Computed values

Q: What does GGA-PBE give for Ba2ZrSnO6 in P4/mmm?
A: The V/N is 14.9 A^3/atom.

Q: What does HSE06@PBE give for InGaAlP3 (11-20) in P3m1 (slab thickness = 8.0 Å)?
A: The calculated energy gap is 2.09 eV.

Task: estimate the GGA-PBEsol result for zinc-blende AlSb (110) (slab thickness = 13.1 Å).
Answer: electron affinity χ 4.29 eV
In the lab, it shows an electron affinity of 3.6 eV (single crystal, (110) face, 300 K).

Task: estimate the LAK result for neutral Au_Pb in Au2PbP2 in Cmcm (30-atom supercell, referenced to the pure elements) (remark: doubtful: it includes the strain energy of another functional's geometry).
Answer: ΔEf -0.28 eV